First-principles data

| crystal | case | theory | remark | result |
|---|---|---|---|---|
| otherwise clean Si(001)-2×1 | reaction SnH2* → SnH* + H* (decomposition of an adsorbed fragment; the group's H moves to a surface Si atom that is bonded to its site) bridging neighbouring atoms of two dimers in one row (Si and Si), 2.36 nm² cell | transition-state theory on r2SCAN+rVV10 | this method missed its lab check on barriers; a state with two lone dangling bonds may have a lower, spin-polarized form | log10 of the rate constant of crossing the barrier in s⁻¹ (400 °C) 8.8; log10 of the rate constant of crossing the barrier in s⁻¹ (600 °C) 9.7; log10 of the rate constant of crossing the barrier in s⁻¹ (800 °C) 10.3; log10 of the rate constant of crossing the barrier in s⁻¹ (1000 °C) 10.7 |
| clean Si(001)-(2×1) with one top-layer Ga neighbour that is not bonded to the reaction site, at the nearest like site | reaction SiH2Cl2(g) → SiHCl2* + H* (dissociative adsorption) at the two atoms of one dimer (bare Si and bare Si), 2.36 nm² cell | transition-state theory on HSE06-D3(BJ)//r2SCAN+rVV10 | r2SCAN+rVV10 missed its lab check on barriers | log10 of the rate constant of crossing the barrier in s⁻¹ (from the adsorbed state, 800 °C) 10.0; log10 of the rate constant of crossing the barrier in s⁻¹ (from the adsorbed state, 1000 °C) 10.3 |